Calculated properties

Crystal	System	Theory	Remark	Cl 2p3/2 core ionization energy (relative to the vacuum level of the surface with no adsorbate, calibrated using one experimental peak) [eV]
hydroxylated α-Al2O3(0001) surface with 15.3 bridging OH groups per nm²	Cl atom (in Cl5Mo; bonded to Mo; accepting an H bond from O; one of 5 alike) of reacted MoCl5 (turned into Cl5HMoO (with OH from the slab, with no bond to the surface)), coverage 0.73 per nm²	HSE06 ΔSCF on r²SCAN+rVV10 geometries	its lab check passed, but had no case like this; other products may be lower	202.62
bare (101) surface of anatase TiO2	Cl atom (bonded to Si) of intact adsorbed SiHCl3, coverage 0.86 per nm²	r²SCAN ΔSCF on r²SCAN+rVV10 geometries	its lab check passed, but had no case like this; at best metastable, as a reacted form is lower	206.15